Crystal & Space group & System & Functional & Remark & Result \\
\hline
monoclinic HfO2 & P21/c & N on O's site next to Zr on Hf's site, charge -1, on the O site with 4 Hf at 2.14 to 2.25 Å, atom: N with 3 Hf at 2.10 to 2.16 Å, 1 Zr at 2.17 Å and 4 O at 2.58 to 2.70 Å, part of the defect & HSE06 ΔSCF on r2SCAN geometries & such values missed their lab check & core-level N 1s binding-energy shift (relative to N on O's site at charge -1) 0.01 eV \\
a-SiO₂ (4.1 OH/nm²) & - & N atom (in C10H31N5Ta; bonded to H, 2 C and Ta) of reacted Ta(NMe2)5 (turned into C10H31N5Ta (with H from the slab, on O)), coverage 0.69 × 10¹⁴ cm⁻² & r2SCAN ΔSCF on r2SCAN+rVV10 geometries & not checked against measurements; one small patch, and a learned potential made the glass; the surface is metastable, as it has a lower form; other products may be lower & core-level N 1s binding-energy shift (relative to N bonded to 2 C and Ta in gaseous Ta(NMe2)5, a mean over 5 such atoms) 2.05 eV; initial-state part of the N 1s shift (relative to N bonded to 2 C and Ta in gaseous Ta(NMe2)5, a mean over 5 such atoms) 2.04 eV; final-state (screening) part of the N 1s shift (relative to N bonded to 2 C and Ta in gaseous Ta(NMe2)5, a mean over 5 such atoms) 0.01 eV \\